Computed values

Q: What does DFT (r2SCAN) give for the point defect Mnᵢ in ordered Hf₀.₅Zr₀.₅O₂ [P1̄, no. 2] (atomically ordered alloy) (remark: a lower state may be missing)?
A: The local magnetic moment on the Mn atom in charge state +4, within its PAW sphere is 2.67 μB, the local magnetic moment on the Mn atom in charge state +3, within its PAW sphere is 3.52 μB, the local magnetic moment on the Mn atom in charge state +2, within its PAW sphere is 2.83 μB, the local magnetic moment on the Mn atom in charge state 0, within its PAW sphere is 2.90 μB, the local magnetic moment on the Mn atom in charge state -1, within its PAW sphere is 2.59 μB and the local magnetic moment on the Mn atom in charge state -2, within its PAW sphere is 1.75 μB.